First-principles data

DFT-r2SCAN gives wurtzite AlSb [P63mc] (remark: doubtful: it includes the strain energy of another functional's geometry) a formation enthalpy of -0.27 eV atom⁻¹. In experiments on AlSb (F-43m), the formation enthalpy is -0.26092 eV/atom (298 K).

PBE+D3(BJ) gives NbPF [P-6m2] a formation enthalpy of -0.99 eV atom⁻¹.

DFT-PBEsol predicts that CsGeClI$_{2}$ [Pmm2] has a formation enthalpy of -1.16 eV atom⁻¹.

PBE+D3(BJ) predicts that NaCl-type magnesium telluride (P3221 starting geometry) has a formation enthalpy of -0.84 eV atom⁻¹. Experiment gives MgTe (phase not stated) a formation enthalpy of -50 kcal/mol (298 K).

DFT-PBE gives MgZnSnSe$_{4}$ (magnesium zinc tin selenide) [C2/m] a formation enthalpy of -0.56 eV atom⁻¹.

SCAN predicts that TiSnS$_{4}$ (titanium tin sulfide) [P2/m] (remark: doubtful: it includes the strain energy of another functional's geometry) has a formation enthalpy of -0.91 eV atom⁻¹.

TPSS predicts that Pb$_{2}$TiMnO$_{6}$ (lead titanium manganese oxide) [P4/mmm] (remark: doubtful: it includes the strain energy of another functional's geometry) has a formation enthalpy of -1.91 eV atom⁻¹.

DFT-PBEsol predicts that Pb$_{4}$SeS$_{3}$ [Pm-3m] has a formation enthalpy of -0.53 eV atom⁻¹.

PW91 gives HfNb [R-3m] (remark: doubtful: it includes the strain energy of another functional's geometry) a formation enthalpy of 0.22 eV atom⁻¹.

PET-MAD-S 1.6 (machine-learned potential) gives Rb4SnS4 [P-43m] a formation enthalpy of -1.17 eV atom⁻¹.

DFT-PBE predicts that SrPbHf$_{2}$O$_{6}$ (strontium lead hafnium oxide) [P4/mmm] has a formation enthalpy of -2.97 eV atom⁻¹.

DFT-PBE predicts that Mn2AlSb [P21] has a formation enthalpy of -0.01 eV atom⁻¹.